{"compound": "Ga2AlBAs4", "space_group": "Cm", "system": "(010) surface, 5.7 Å film", "method": "r²SCAN+rVV10", "ionization energy [eV]": 5.33}
{"compound": "FeSi-type PdAl", "method": "r²SCAN+rVV10", "electronic density of states near the Fermi level (within about 0.4 eV) [states/eV per atom]": 0.259}
{"compound": "Ti2Si(11-20) surface", "space_group": "#194", "system": "8.8 Å film", "method": "HISS", "remark": "doubtful: it includes the strain energy of another functional's geometry", "surface formation energy [J m-2]": 2.23}
{"compound": "LaPdAuIn", "space_group": "#160", "system": "Cd substitutional on Au (Cd(Au)), 1 in 8", "method": "r2SCAN", "electronic density of states near the Fermi level (within about 0.4 eV) [states/eV per atom]": 0.523}
{"compound": "Mn2FeCo", "space_group": "#119", "method": "MEAM (force field)", "elastic stiffness constant C44 [GPa]": 74.86, "Voigt-Reuss-Hill Poisson ratio ν_VRH": 0.357, "vL (polycrystal) [km s⁻¹]": 5.486, "polycrystalline shear wave velocity [km s⁻¹]": 2.584, "Debye temperature from elastic constants [K]": 380.8}
{"compound": "La2Pt8P", "space_group": "#8", "method": "MS-PBEl", "electronic density of states near the Fermi level (within about 0.4 eV) [states/eV per atom]": 0.441}
{"compound": "BeCdSe2", "space_group": "Pmn21", "system": "B substituting for Be, 1 in 8", "method": "PBEsol", "substitution energy [eV]": 3.47}
{"compound": "L12 TiPt3", "space_group": "#221", "system": "Ag substitutional on Ti (Ag(Ti)), 1 in 8", "method": "r²SCAN+rVV10", "remark": "doubtful", "substitution energy [eV]": 2.40}